Calculated properties

We ran HSE06 on Cr on Ga's site in monoclinic GaAlO3 (space group C2/m) and found that its trap level Et − Ev (+2/+1) is 0.50 eV, its trap depth Ec − Et (+2/+1) is 4.69 eV, its trap level Et − Ev (+1/0) is 2.44 eV, its donor ionization energy (+1/0) is 2.75 eV, its acceptor ionization energy (0/-1) is 4.29 eV and its trap depth Ec − Et (0/-1) is 0.89 eV.
When H_i in Al2K3As3 (space group P2_1/m) is calculated with HSE06, the trap level Et − Ev (+1/-1) is 1.11 eV and the trap depth Ec − Et (+1/-1) is 0.98 eV.
We ran HSE06 on V_S in Ga2Ag2SeS3 (space group C2) (4c (0.25, 0.23, 0.29)) and found that its trap level Et − Ev (+2/0) is 0.81 eV, its trap depth Ec − Et (+2/0) is 1.22 eV, its acceptor ionization energy (0/-1) is 1.71 eV and its trap depth Ec − Et (0/-1) is 0.32 eV.
We ran HSE06 on F_Se in Zr2SeS3 (space group C2/m) and found that its trap level Et − Ev (+1/0) is 1.33 eV and its donor ionization energy (+1/0) is 0.01 eV.